DFT results

According to DFT (r2SCAN), monoclinic Zr6N5 in #12 has a calculated E_gap of 0.00 eV.
According to hybrid DFT (HSE06), monoclinic barium disilicate has a calculated E_gap of 6.57 eV.